First-principles data

At the RPBE//r²SCAN+rVV10 level, the ligand transfer F* + Hacac → acac* + HF, which hands acac to a top Al atom (originally bonded to 5 F) on a-AlF₃ (cell area 1.39 nm²) (remark: not checked against measurements; one site of one small amorphous model) shows an E_ads before reaction (negative = bound) of -1.02 eV, a final-state energy before desorption, relative to the separated reactants of -0.23 eV and a reaction energy with the surface in its lowest-energy configuration found, separated reactants to separated products of 0.07 eV.

At the r²SCAN+rVV10 level, a shorted capacitor of tetragonal (P4mm) PbTiO3 (001) between Cu(001) electrodes (16 cation planes thick, ending in TiO2 below and PbO above, fcc Cu strained to fit the film, abrupt single-domain model, polarized toward the top interface) (remark: not checked against measurements; the electrode is strained by up to 8.7%; a band edge is near the Fermi level in r2SCAN+rVV10, so carriers may spill into the film) shows a zero-field P⊥ of the film-center structure of 82.9 μC/cm2 and an electric flux density at the center of the film of 81.4 μC/cm2.

According to binary-encounter-Bethe (BEB) theory on G0W0 levels//ωB97X-D3(BJ), gaseous GeCl2(NH2) (name: amidodichlorogermanium) (remark: not checked against measurements) has a total electron-impact ionization cross section at 10 eV of 0.0972 Å², a total electron-impact ionization cross section at 12 eV of 0.410 Å², a total electron-impact ionization cross section at 15 eV of 2.20 Å², a total electron-impact ionization cross section at 20 eV of 5.34 Å², a total electron-impact ionization cross section at 30 eV of 9.49 Å² and a total electron-impact ionization cross section at 50 eV of 12.6 Å².

According to G0W0@ωB97X-D3(BJ)//ωB97X-D3(BJ), gaseous SnHEt2 (name: diethylhydridotin) (remark: not checked against measurements) has a binding energy of occupied level 13, counted from the highest, with levels of like energy grouped of 15.5 eV, a binding energy of occupied level 14, counted from the highest, with levels of like energy grouped of 15.8 eV, a binding energy of occupied level 15, counted from the highest, with levels of like energy grouped of 20.1 eV and a binding energy of occupied level 16, counted from the highest, with levels of like energy grouped of 24.0 eV.

According to r²SCAN+rVV10//rev-vdW-DF2, the reaction Ru(Me-amd)2(CO)2* → Ru(Me-amd)2(CO)* + CO* on Ru(10-15) precovered with 11.8 H per nm² (1.69 nm² cell, Me-amd: N,N'-dimethylacetamidinate) (remark: the same calculation in rev-vdW-DF2 missed its lab check on clean surfaces' barriers; any barrier to entering the layer is left out; DFT didn't follow the whole path) has an ETS − E(gas-phase reactant) of -4.52 eV.

According to DFT (r2SCAN), one F atom replacing one O atom in a-InGaZnO₄ at a reduced density of 4.75 g/cm³ (in place of an O atom that had two Ga neighbors at 1.86 and 1.89 Å and one In neighbor at 2.23 Å) (remark: a learned potential made the glass; not checked against measurements; one site in one model) has a Fermi level, counted upwards from the conduction band minimum, at which the ion takes two electrons and parts into a neutral O vacancy and a distant ion (charge +1) of 0.68 eV.

According to r²SCAN+rVV10, the etch step (*O)2SiCl2 + HF(g) → (*O)SiCl2F + *OH (HF breaking the Si-O back bond; once the site has reacted with 1 HCl) on α-cristobalite SiO₂(101) with a surface chlorine density of 4.9 nm⁻² (in-plane cell area of 1.63 nm²) has a new Si-F bond length in the product of 1.60 Å and a new O-H bond length in the product of 0.97 Å.

According to hybrid DFT (HSE06), a Mg–W defect pair (Mg_Hf–W_Hf) in HfZrO₄ in Pc, #7 (alloy with ordered site occupancies, energetically preferred defect structure taken separately for each charge) (remark: the supercell may bias an open shell's anisotropy; not checked against measurements) has a strain derivative of the defect formation energy, dE_f/dε, for biaxial tension in the (001) plane, q = -1, EF at the VBM of 62 meV/% and a strain sensitivity of the charged-state formation energy at the VBM, q = -1, uniaxial tensile stress along [100], signed per unit tensile strain of 32 meV/%.

At the r²SCAN+rVV10 level, the reaction Ga-O + H2S → Ga-SH + H-O of one molecule with one Ga-O bond in amorphous Ga2O3 (at one 2.01 Å bond picked as typical, with the attacked Ga bonded to 6 O, and the leaving O to 3 Ga at angles of 107° and 131° to the bond, before the molecule comes) (remark: a learned potential made the glass) shows a Bader charge on Ga at the site of attack of 2.02 e and a Bader charge of the leaving oxygen of -1.30 e.

According to ωB97M-V/SMD//B3LYP-D4, the transition state for hydrolytic cleavage of the Zr-O bond of the Zr(OH)F₂-OZr(OH)₃ cluster of ZrO₂ under acid attack by H₃O⁺ in water (3 further explicit waters, etchant at 1 mol/L, hydrolysis; at this point: Zr-O breaks) has a Zr-O Wiberg bond order (bond to the leaving group) of 0.06, an IAO-derived charge of the zirconium center of 1.89 e and an IAO charge on the leaving O of -0.81 e.

According to r²SCAN+rVV10, a 3-atom Bi cluster on the bare GaAs(110) surface (most stable of the structures adsorbed flat) has a minimum intra-cluster Bi-Bi bond length of 3.01 Å, a minimum distance to surface As atoms of 2.71 Å, a net Bader charge of the cluster of 0.31 e, a Hirshfeld net spin population N↑ − N↓ of the cluster of 0.9 Bohr magnetons and a cluster–support adhesion energy, E_adh (gas-phase cluster fixed in the adsorbed geometry as reference, positive for binding) of 3.58 eV.

At the HSE06 ΔSCF on r²SCAN+rVV10 geometries level, a surface Hf atom (bonded to 6 O, and to O of the adsorbate; 3.3 Å below the adsorbate-free surface's top heavy atom; one of 2 alike) beside intact adsorbed Ti(OMe)4 on a-HfO₂ (6.7 OH/nm²) (adsorbed at an areal density of 0.84/nm²) (remark: its lab check passed, but had no case like this; one small patch, and a learned potential made the glass; its calibration, in a metal, may not carry over; a bond of the surface opens; less sure for a transition metal in a compound) shows a Hf 4f7/2 BE (vs. E_vac of the adsorbate-free surface, one-point calibration to experiment) of 20.49 eV.